Relaxed structures from a DFT study of one H2 molecule on free-standing graphene with a divacancy whose 4 rim atoms each carry one H

They can include metastable forms, forms that only their symmetry keeps from distorting, and reference structures, such as a clean host or a free molecule. Many lattices were held, and may come from another functional. Learned potentials proposed many of the starting structures, and made any amorphous part.

A sheet (70 C and 6 H atoms), relaxed in r2SCAN+rVV10:
76
Lattice="14.7365 0 0 -7.3683 12.7622 0 0 0 14" pbc="T T F"
H 13.702 0.142 3.707
H -6.728 11.938 3.707
C 6.759 10.247 4.043
C 7.984 10.897 3.987
C 5.495 10.976 4.043
C 5.445 12.363 3.987
C 11.669 0.341 4.324
C 6.749 8.842 4.268
C -5.539 10.276 4.324
C 4.283 10.266 4.268
C 5.522 8.14 4.367
C 7.98 8.144 4.367
C 4.288 8.852 4.367
C 9.206 8.854 4.408
C 3.063 10.983 4.367
C 3.065 12.4 4.408
C 9.211 0.35 4.516
C 9.221 1.765 4.54
C 6.759 6.021 4.505
C 9.214 6.02 4.534
C 5.526 6.731 4.483
C 7.984 6.725 4.467
C -4.303 8.152 4.516
C 3.066 8.151 4.483
C -3.082 8.868 4.54
C 1.835 8.863 4.505
C 1.832 10.277 4.467
C 0.606 10.989 4.534
C 6.757 0.355 4.602
C 6.762 1.773 4.618
C 11.689 1.759 4.576
C 7.994 2.476 4.577
C 10.463 2.467 4.576
C 5.533 3.899 4.647
C 7.99 3.895 4.576
C 10.45 3.894 4.612
C 6.763 4.604 4.576
C 9.221 4.601 4.575
C 11.671 4.61 4.636
C -3.071 6.029 4.602
C 4.298 6.027 4.576
C -1.845 6.743 4.618
C 0.61 6.741 4.647
C 3.07 6.735 4.576
C 10.439 6.733 4.55
C -1.852 8.161 4.578
C 0.605 8.159 4.576
C -0.621 8.867 4.576
C -3.095 10.295 4.576
C -0.625 10.286 4.575
C -4.321 11.003 4.576
C -1.853 10.997 4.612
C -1.843 12.412 4.637
C 0.612 12.407 4.55
C 4.304 0.362 4.744
C 5.536 2.486 4.686
C -1.838 3.908 4.744
C 4.303 4.611 4.67
C -0.615 6.037 4.686
C 1.842 6.032 4.67
C 4.306 1.78 4.786
C 12.908 2.487 4.827
C 3.08 3.911 4.786
C -0.612 4.619 4.786
C 1.847 4.623 4.786
C -4.3 12.422 4.827
C 3.085 2.497 4.884
C 0.62 3.92 4.884
C 1.873 1.786 5.109
C 0.61 2.515 5.109
C 1.923 0.399 5.165
C -0.616 1.865 5.164
H 14.096 0.824 5.444
H -6.334 12.62 5.444
H 5.32 10.478 9.982
H 5.069 11.103 10.293

A sheet (70 C and 6 H atoms), relaxed in r2SCAN+rVV10:
76
Lattice="14.7365 0 0 -7.3683 12.7622 0 0 0 14" pbc="T T F"
H 13.624 0.001 5.368
H -0.297 1.413 5.516
H -6.762 11.958 5.809
C 5.384 12.303 5.777
C 6.728 10.232 6.038
C 5.454 10.929 5.974
C 7.955 10.902 6.035
C 11.634 0.316 6.1
C 4.255 10.241 6.25
C 11.675 1.762 6.274
C 6.728 8.834 6.277
C 3.038 10.968 6.328
C 3.041 12.385 6.305
C 9.19 0.341 6.436
C 9.199 1.76 6.442
C 10.436 2.467 6.384
C 12.876 2.477 6.449
C 5.501 8.131 6.399
C 7.961 8.14 6.383
C 4.27 8.835 6.4
C 9.183 8.856 6.419
C -5.573 10.278 6.356
C -0.553 1.758 6.528
C 10.432 3.883 6.471
C 9.197 4.596 6.517
C 11.654 4.597 6.509
C -3.086 6.02 6.529
C 6.743 6.013 6.545
C 9.194 6.015 6.507
C 5.512 6.725 6.541
C 7.967 6.72 6.479
C 10.422 6.732 6.506
C -4.321 8.148 6.492
C 3.049 8.141 6.53
C -1.871 8.151 6.534
C -3.097 8.866 6.499
C -0.638 8.859 6.548
C 1.816 8.851 6.524
C -3.104 10.293 6.533
C -0.639 10.272 6.549
C 1.811 10.266 6.458
C 0.589 10.978 6.513
C 0.597 12.399 6.521
C 6.741 0.349 6.621
C 7.975 2.468 6.562
C -1.857 3.88 6.55
C 7.975 3.89 6.569
C 6.747 4.599 6.626
C -0.629 6.012 6.622
C -1.864 6.73 6.557
C 0.599 6.73 6.643
C 3.059 6.734 6.645
C 0.591 8.147 6.575
C -4.339 11.02 6.584
C -1.871 10.988 6.585
C 6.748 1.762 6.668
C 5.521 3.897 6.75
C -0.617 4.602 6.653
C 1.831 6.035 6.713
C 4.29 6.026 6.658
C -1.859 12.403 6.666
C 5.518 2.473 6.811
C 0.628 3.915 6.796
C 1.845 4.626 6.825
C 4.301 4.614 6.774
C 4.29 0.337 6.864
C 0.664 2.512 6.917
C 3.075 3.917 6.885
C -4.296 12.387 6.916
C 4.302 1.774 6.969
C 3.079 2.513 7.04
H 14.055 0.851 7.126
C 1.847 1.834 7.15
H -6.374 12.633 7.538
C 1.941 0.391 7.564
H 2.225 0.425 8.632

A sheet (70 C and 6 H atoms), relaxed in r2SCAN+rVV10:
76
Lattice="14.7365 0 0 -7.3683 12.7622 0 0 0 14" pbc="T T F"
H 13.703 0.145 5.31
H -6.727 11.94 5.311
C 6.759 10.249 5.643
C 7.985 10.899 5.591
C 5.496 10.978 5.642
C 5.446 12.365 5.59
C 11.67 0.343 5.929
C 6.749 8.845 5.871
C -5.539 10.279 5.93
C 4.284 10.268 5.871
C 5.522 8.142 5.97
C 7.981 8.146 5.972
C 4.289 8.854 5.97
C 9.207 8.857 6.014
C 3.064 10.985 5.971
C 3.066 12.403 6.014
C 9.213 0.353 6.122
C 9.223 1.768 6.146
C 6.76 6.023 6.111
C 9.215 6.022 6.14
C 5.527 6.733 6.088
C 7.985 6.728 6.072
C -4.302 8.155 6.122
C 3.067 8.154 6.088
C -3.081 8.871 6.146
C 1.836 8.866 6.11
C 1.833 10.279 6.072
C 0.607 10.992 6.14
C 6.758 0.358 6.209
C 6.763 1.776 6.225
C 11.691 1.762 6.181
C 7.995 2.479 6.184
C 10.464 2.47 6.182
C 7.991 3.898 6.182
C 10.452 3.897 6.218
C 6.764 4.606 6.182
C 9.222 4.604 6.181
C 11.672 4.613 6.242
C -3.069 6.032 6.208
C 4.299 6.03 6.182
C -1.844 6.745 6.224
C 3.072 6.738 6.182
C 10.44 6.736 6.156
C -1.851 8.164 6.184
C 0.607 8.162 6.182
C -0.62 8.87 6.182
C -3.094 10.298 6.183
C -0.624 10.289 6.181
C -4.32 11.006 6.182
C -1.852 11 6.219
C -1.842 12.415 6.243
C 0.613 12.41 6.157
C 4.305 0.365 6.35
C 5.537 2.489 6.292
C -1.837 3.911 6.349
C 5.535 3.901 6.253
C 4.304 4.614 6.275
C -0.614 6.04 6.291
C 1.843 6.035 6.275
C 0.611 6.744 6.253
C 4.307 1.783 6.392
C 12.909 2.489 6.431
C 3.081 3.913 6.391
C -0.61 4.622 6.391
C 1.848 4.625 6.391
C -4.299 12.425 6.432
C 3.086 2.5 6.489
C 0.621 3.923 6.488
C 1.875 1.789 6.712
C 0.612 2.518 6.712
C 1.924 0.403 6.767
C -0.614 1.868 6.766
H 14.099 0.826 7.045
H -6.335 12.624 7.046
H 6.863 11.183 8.69
H 6.208 11.537 8.686

A sheet (70 C and 6 H atoms), relaxed in r2SCAN+rVV10:
76
Lattice="14.7365 0 0 -7.3683 12.7622 0 0 0 14" pbc="T T F"
H 1.125 1.274 5.324
H 0.465 1.617 5.304
H 13.704 0.141 6.961
H -6.73 11.938 6.959
C 7.983 10.897 7.237
C 5.446 12.362 7.238
C 6.758 10.246 7.292
C 5.494 10.976 7.292
C 6.748 8.842 7.515
C 4.283 10.265 7.515
C 11.669 0.34 7.573
C 5.521 8.139 7.613
C 7.979 8.143 7.613
C 4.288 8.851 7.613
C -5.54 10.276 7.573
C 3.062 10.982 7.613
C 5.526 6.73 7.728
C 7.983 6.725 7.712
C 3.065 8.151 7.729
C 9.206 8.854 7.655
C 1.832 10.276 7.712
C 3.064 12.399 7.655
C 9.211 0.35 7.762
C 6.756 0.355 7.848
C 9.221 1.765 7.786
C 11.689 1.759 7.824
C 7.993 2.476 7.823
C 10.463 2.467 7.823
C 7.99 3.895 7.822
C 6.762 4.604 7.822
C 9.22 4.601 7.821
C -3.071 6.029 7.849
C 4.297 6.027 7.822
C 6.758 6.02 7.751
C 9.213 6.019 7.78
C 3.07 6.735 7.822
C 10.438 6.733 7.797
C -4.303 8.152 7.762
C -1.853 8.161 7.824
C 0.605 8.158 7.822
C -3.083 8.868 7.786
C -0.622 8.867 7.822
C 1.834 8.863 7.751
C -3.096 10.295 7.823
C -0.626 10.286 7.821
C -4.322 11.003 7.823
C 0.606 10.989 7.78
C 0.611 12.407 7.796
C 6.762 1.773 7.865
C 5.536 2.486 7.933
C 5.533 3.899 7.894
C 10.45 3.894 7.859
C 4.302 4.611 7.917
C 11.671 4.61 7.884
C -0.616 6.038 7.933
C 1.842 6.032 7.917
C -1.846 6.742 7.865
C 0.609 6.741 7.894
C -1.853 10.997 7.859
C -1.844 12.412 7.883
C 4.303 0.362 7.991
C 4.305 1.78 8.034
C -1.838 3.908 7.992
C 3.08 3.911 8.035
C -0.612 4.619 8.035
C 1.846 4.623 8.035
C 3.085 2.497 8.135
C 12.908 2.486 8.077
C 0.62 3.92 8.135
C -4.301 12.422 8.075
C 1.923 0.4 8.415
C 1.873 1.787 8.363
C -0.616 1.866 8.417
C 0.61 2.516 8.364
H 14.096 0.825 8.696
H -6.334 12.62 8.695
